bare monoclinic ZrO2(-111), reaction InMe3 → InMe2* + Me* (dissociative adsorption), 1.33 nm² cell by r²SCAN+rVV10 → length of the new In-O bond in the product 2.14 Å, length of the new C-Zr bond in the product 2.27 Å